Simulation summary

* trigonal Ni2Al3 [No. 164], scandium-on-aluminum substitution, the lowest of the inequivalent sites: r2SCAN (remark: not checked against measurements) Sc impurity formation energy, referenced to bulk Sc and bulk Al 0.76 eV
* hexagonal Ti5Si3 [No. 193], cadmium-on-titanium substitution, the lowest of the inequivalent sites: r2SCAN (remark: not checked against measurements) Cd impurity formation energy, referenced to bulk Cd and bulk Ti 2.01 eV
* tetragonal TiAlN2 [No. 141], indium-on-nitrogen substitution, an ordered alloy: optB86b-vdW on r2SCAN geometries (remark: not checked against measurements) E_sol(In) vs. bulk In and N2 13.49 eV
* hexagonal WC [No. 187], boron trapped by the carbon vacancy, B next to 6 W and 2 C, including the vacancy's formation, B taken from B2H6 with release of H2, removed C referred to the pure element: PBEsol on rescaled r2SCAN geometries (remark: not checked against measurements) solution energy without ZPE correction 0.78 eV, dissolution energy with r2SCAN zero-point correction 0.48 eV